{"formula": "NpCsSe2F", "sg": "P21/m, #11", "case": "237Np Mössbauer spectroscopy", "xc": "r2SCAN+rVV10", "Np isomer shift relative to NpAl2 [mm/s]": -3}
{"formula": "Rb4TlNp3Se8 (rubidium thallium neptunium selenide)", "sg": "R-3m, #166", "case": "237Np Mössbauer spectroscopy", "xc": "r2SCAN+rVV10", "Np isomer shift relative to NpAl2 [mm/s]": 11}
{"formula": "NpN2", "sg": "Fm-3m", "case": "237Np Mössbauer spectrum", "xc": "DFT (r2SCAN)", "Np isomer shift relative to NpAl2 [mm/s]": -39}
{"formula": "Cs2BaNpF8", "sg": "I-4m2", "case": "237Np Mössbauer spectrum", "xc": "DFT (r2SCAN)", "Np isomer shift relative to NpAl2 [mm/s]": -4}
{"formula": "K5Np2F12 (potassium neptunium fluoride)", "sg": "P-1, #2", "case": "237Np Mössbauer spectroscopy", "xc": "DFT (r2SCAN)", "Np isomer shift relative to NpAl2 [mm/s]": 14}
{"formula": "Cs2Pd2NpTe4 (cesium palladium neptunium telluride)", "sg": "C2/m, #12", "case": "237Np Mössbauer spectroscopy", "xc": "r2SCAN+rVV10", "Np isomer shift relative to NpAl2 [mm/s]": 13}
{"formula": "K3Np3SnS8 (potassium neptunium tin sulfide)", "sg": "R-3m, #166", "case": "237Np Mössbauer spectroscopy", "xc": "r2SCAN+rVV10", "Np isomer shift relative to NpAl2 [mm/s]": 14}
{"formula": "NpAsSe", "sg": "P21/m, #11", "case": "237Np Mössbauer spectroscopy", "xc": "DFT (r2SCAN)", "Np isomer shift relative to NpAl2 [mm/s]": 23}
{"formula": "ScNpO3 (scandium neptunium oxide)", "sg": "Pnma, #62", "case": "237Np Mössbauer spectroscopy", "xc": "DFT (r2SCAN)", "Np isomer shift relative to NpAl2 [mm/s]": 28}
{"formula": "neptunium monocarbide", "sg": "R-3m, #166", "case": "237Np Mössbauer spectroscopy", "xc": "DFT (r2SCAN)", "Np isomer shift relative to NpAl2 [mm/s]": -19}
{"formula": "TlNpSn2Cl8 (thallium neptunium tin chloride)", "sg": "P-1, #2", "case": "237Np Mössbauer spectroscopy", "xc": "DFT (r2SCAN)", "Np isomer shift relative to NpAl2 [mm/s]": 30}
{"formula": "Ba2NpHfO6 (barium neptunium hafnium oxide)", "sg": "C2/m, #12", "case": "237Np Mössbauer spectroscopy", "xc": "DFT (r2SCAN)", "Np isomer shift relative to NpAl2 [mm/s]": -11}
{"formula": "K3NaNp3Se8", "sg": "R-3m", "case": "237Np Mössbauer spectrum", "xc": "r2SCAN+rVV10", "Np isomer shift relative to NpAl2 [mm/s]": 1}
{"formula": "Ra2CaNpO6", "sg": "C2/m", "case": "237Np Mössbauer spectrum", "xc": "DFT (r2SCAN)", "Np isomer shift relative to NpAl2 [mm/s]": -64}
{"formula": "La2NpO6 (lanthanum neptunium oxide)", "sg": "C2/m, #12", "case": "237Np Mössbauer spectroscopy", "xc": "DFT (r2SCAN)", "Np isomer shift relative to NpAl2 [mm/s]": -50}
{"formula": "CaNpP2O8", "sg": "C2, #5", "case": "237Np Mössbauer spectroscopy", "xc": "DFT (r2SCAN)", "Np isomer shift relative to NpAl2 [mm/s]": -4}
{"formula": "Rb2CdNpO6 (rubidium cadmium neptunium oxide)", "sg": "Fm-3m, #225", "case": "237Np Mössbauer spectroscopy", "xc": "DFT (r2SCAN)", "Np isomer shift relative to NpAl2 [mm/s]": -87, "Np Mössbauer quadrupole coupling constant e²qQ [mm/s]": 0.00}
{"formula": "Np(SeO3)2", "sg": "P21/c", "case": "237Np Mössbauer spectrum", "xc": "DFT (r2SCAN)", "Np isomer shift relative to NpAl2 [mm/s]": -5}
{"formula": "Zn2NpI8 (zinc neptunium iodide)", "sg": "C2/m, #12", "case": "237Np Mössbauer spectroscopy", "xc": "r2SCAN+rVV10", "Np isomer shift relative to NpAl2 [mm/s]": 3}
{"formula": "Cs2Cu2NpSe4 (cesium copper neptunium selenide)", "sg": "C2/m, #12", "case": "237Np Mössbauer spectroscopy", "xc": "r2SCAN+rVV10", "Np isomer shift relative to NpAl2 [mm/s]": 4}
{"formula": "CdIn2NpCl8 (cadmium indium neptunium chloride)", "sg": "P2/m, #10", "case": "237Np Mössbauer spectroscopy", "xc": "DFT (r2SCAN)", "Np isomer shift relative to NpAl2 [mm/s]": -3}
{"formula": "K2NpCl7 (potassium neptunium chloride)", "sg": "C2/c, #15", "case": "237Np Mössbauer spectroscopy", "xc": "DFT (r2SCAN)", "Np isomer shift relative to NpAl2 [mm/s]": -22}
{"formula": "Sr5NpN5 (strontium neptunium nitride)", "sg": "C2, #5", "case": "237Np Mössbauer spectroscopy", "xc": "DFT (r2SCAN)", "Np isomer shift relative to NpAl2 [mm/s]": -45}
{"formula": "Cs2BaNpO5 (cesium barium neptunium oxide)", "sg": "Immm, #71", "case": "237Np Mössbauer spectroscopy", "xc": "DFT (r2SCAN)", "Np isomer shift relative to NpAl2 [mm/s]": -62}
{"formula": "K2MgNpO6 (potassium magnesium neptunium oxide)", "sg": "Fm-3m, #225", "case": "237Np Mössbauer spectroscopy", "xc": "DFT (r2SCAN)", "Np isomer shift relative to NpAl2 [mm/s]": -89, "Np Mössbauer quadrupole coupling constant e²qQ [mm/s]": 0.00}
{"formula": "Na3La2NpSe6", "sg": "C2/m", "case": "237Np Mössbauer spectrum", "xc": "r2SCAN+rVV10", "Np isomer shift relative to NpAl2 [mm/s]": 23}
{"formula": "Rb4PbNp3O12 (rubidium lead neptunium oxide)", "sg": "Im-3m, #229", "case": "237Np Mössbauer spectroscopy", "xc": "DFT (r2SCAN)", "Np isomer shift relative to NpAl2 [mm/s]": -57}
{"formula": "U3Np2PuN6 (uranium neptunium plutonium nitride)", "sg": "C2/m, #12", "case": "237Np Mössbauer spectroscopy", "xc": "DFT (r2SCAN)", "Np isomer shift relative to NpAl2 [mm/s]": 2}
{"formula": "Tl3La2NpTe6 (thallium lanthanum neptunium telluride)", "sg": "C2/m, #12", "case": "237Np Mössbauer spectroscopy", "xc": "r2SCAN+rVV10", "Np isomer shift relative to NpAl2 [mm/s]": 24}
{"formula": "Rb2PaNpSe4", "sg": "P2/m", "case": "237Np Mössbauer spectrum", "xc": "r2SCAN+rVV10", "Np isomer shift relative to NpAl2 [mm/s]": 24}
{"formula": "LiNpTiS4 (lithium neptunium titanium sulfide)", "sg": "Imma, #74", "case": "237Np Mössbauer spectroscopy", "xc": "DFT (r2SCAN)", "Np isomer shift relative to NpAl2 [mm/s]": 9}
{"formula": "Na2PbNpS4 (sodium lead neptunium sulfide)", "sg": "P2/m, #10", "case": "237Np Mössbauer spectroscopy", "xc": "DFT (r2SCAN)", "Np isomer shift relative to NpAl2 [mm/s]": -2}